Computed values

compound	case	functional	remark	result
Si(001)-(2×1):H surface (termination intact outside the sites involved)	band of the Ge-H stretch of GeH2 bonded to two Si (the higher in wavenumber of 2 such; one mode per cell) at the reacting site before the step Cl* + H* → HCl(g) (with one atom from each of two neighbouring top atoms that aren't dimerised (GeH-Cl and GeH-H); each site atom also has an outer H), 2.4 nm² per periodic cell	r2SCAN+rVV10	not checked against measurements; this method's intensities are noisy on Si and Ge, and weak ones by twofold or more	infrared band strength per cell for out-of-plane polarisation 2.6 km/mol
α-cristobalite SiO2(101) with 4.9 single silanols per nm²	band of the wag of CH2 bonded to two C (one mode per cell) at the reacting site after the step O-H* + Si(nPr)Cl3 → O-Si(nPr)Cl2* + HCl, 1.6 nm² cell	DFT (PBEsol)	not checked against measurements; the product may have lower forms; rough, from few k-points	total in-plane IR intensity per cell (both components added) 4.4 km/mol